Al2PN (P4/mmm) by TM (remark: doubtful: the cell and its end members may not have kept one structure) => enthalpy of mixing ΔH_mix from the Fm-3m end members AlN and AlP 607.3 meV/atom
Al4P3N (#221) by PBEsol (remark: doubtful: the cell and its end members may not have kept one structure) => enthalpy of mixing ΔH_mix from the Fm-3m end members AlN and AlP 383.3 meV/atom